InAlP2 (space group P-4m2) with 12.5% of the In atoms replaced by Be (1.4×10²¹ cm⁻³), ordered alloy, neutral dopants in a periodic supercell, undoped r2SCAN lattice parameters, without SOC by TASK on r2SCAN geometries (remark: the same calculation in HSE06 missed its lab check) -> m*h,opt 0.672 m_0, bare plasma energy 1.67 eV